Calculated properties

formula  case  functional  remark  log₁₀(k_TST/s⁻¹) per bond (80 °C, [etchant] = 1 M)
aqueous-phase scission of the aluminum–nitrogen bond in Al(NH2)2(NH3)-NHAl(NH2)2(NH3) (a molecular model for AlN) by the HF2⁻ ion  plus 3 explicit H2O, etchant conc. 1 M, route beginning with attachment of the incoming group to the metal  LC-ωPBE-D3(BJ)/SMD//B3LYP-D4  this method missed its lab check; the change with temperature is unreliable; the metal has fewer neighbors than in many solids, so may react far more easily than its film; the metal may hold too few waters; ωB97M-V's barriers on metals are below measured ones; forms with a further bridge, which can be much lower, were left out  5.7